First-principles data

[LDA] S2 Se2 V1 Zr1 (P-3m1), +3% biaxial strain parallel to (0001): magnetic moment = 0.19 μB per atom
[vdW-DF-C09] Re1 S3 Se1 Ta1 (P3m1): magnetic moment = 0.02 μB per atom
[PBE+U] GdMn4Si2 (Pnnm): magnetic moment = 0.90 μB per atom
[PBE+U] F9 K1 Ni3 Rb2 (P4/mmm): magnetic moment = 0.13 μB per atom